Crystal & Symmetry & Case & Functional & Remark & Surface energy σ [J/m²] \\
\hline
Cs2MgTe2 & P-4m2 & (001) surface & r2SCAN+rVV10 & - & 0.17 \\
Cr3Mn2 & I4/mmm & (101) surface & r2SCAN+rVV10 & - & 2.20 \\
Co$_{2}$Be (001) surface & I4/mmm, #139 & - & r2SCAN meta-GGA & - & 2.33 \\
LiMnAl$_{2}$ (111) surface & Fm$\bar{3}$m, #225 & - & r2SCAN meta-GGA & - & 1.24 \\
NaIn$_{3}$ (111) surface & C2/m, #12 & - & r2SCAN meta-GGA & perhaps lowered by a distortion & 0.49 \\
As$_{2}$PoTe$_{2}$ (10$\bar{1}$7) surface & R$\bar{3}$m, #166 & - & r2SCAN+D4 & - & 0.25 \\
Th$_{2}$Fe$_{9}$Si (11$\bar{2}$0) surface & P3m1, #156 & - & r2SCAN meta-GGA & - & 1.97 \\
Ni$_{2}$FeSbO$_{6}$ (10$\bar{1}$7) surface & R3, #146 & - & r2SCAN+U & - & 1.40 \\
Be$_{4}$VO$_{5}$ (01$\bar{1}$2) surface & P3m1, #156 & - & r2SCAN+U & may be polar & 1.68 \\
CoBr$_{2}$ (210) surface & Pnnm, #58 & - & r2SCAN+rVV10 & - & 0.27 \\
Sc$_{6}$Rh$_{8}$Ir$_{8}$Ge$_{7}$ (210) surface & Fm$\bar{3}$m, #225 & - & r2SCAN meta-GGA & - & 1.87 \\
Li$_{2}$Mn$_{2}$(SO$_{4}$)$_{3}$ (100) surface & Pbcn, #60 & - & r2SCAN+U & - & 0.29 \\
YMn2AlGe & I4mm & (112) surface & r2SCAN meta-GGA & - & 1.33 \\
La2CuGaO6 & R32 & (01-18) surface & r2SCAN+U & - & 1.21 \\
K$_{5}$NaHg$_{3}$PbSn$_{2}$ (001) surface & Ama2, #40 & - & r2SCAN+rVV10 & - & 0.29 \\
Mg2(BO3)(OH) & Pnma & (031) surface & r2SCAN+rVV10 & may be polar & 1.29 \\
NiO & P63/mmc & (10-10) surface & r2SCAN+U & - & 1.50 \\
Na$_{2}$BeO$_{2}$ (103) surface & I$\bar{4}$2d, #122 & - & r2SCAN meta-GGA & perhaps lowered by a distortion & 0.32 \\
CuPt-ordered Ga$_{2}$SbAs (11$\bar{2}$3) surface & - & - & r2SCAN+rVV10 & - & 0.74 \\
Li$_{4}$BeSe$_{3}$ (100) surface & I4$_{1}$/a, #88 & - & r2SCAN meta-GGA & - & 0.30 \\
HfSb & P213 & (201) surface & DFT (PBEsol) & - & 1.39 \\
ZnGa$_{2}$S$_{4}$ (10$\bar{1}$1) surface & P$\bar{3}$m1, #164 & - & r2SCAN meta-GGA & - & 0.19 \\
C$_{30}$H$_{10}$O$_{2}$N$_{10}$S$_{12}$ (001) surface & P$\bar{1}$, #2 & - & r2SCAN+rVV10 & - & 0.15 \\
BaSn$_{2}$As$_{2}$ (101) surface & P4$_{2}$mc, #105 & - & r2SCAN+rVV10 & - & 0.64 \\